Calculated properties

At the PET-OMAD-S (machine-learned potential) level, chalcopyrite InAgS₂ shows an elastic constant C44 of 22.41 GPa, a Poisson's ratio (Hill average) of 0.383, a longitudinal speed of sound in a polycrystal of 4.036 km/s, a transverse speed of sound in a polycrystal of 1.758 km/s and an elastic Debye temperature of 205.2 K. Experimentally, it has a Debye temperature of 201 K (chalcopyrite).
At the PET-OMat-S (machine-learned potential) level, ZrSi₂N₃ [P-3m1] shows an elastic constant C44 of 130.4 GPa, a Poisson's ratio (Hill average) of 0.243, a longitudinal speed of sound in a polycrystal of 8.557 km/s, a transverse speed of sound in a polycrystal of 4.984 km/s and an elastic Debye temperature of 777.9 K.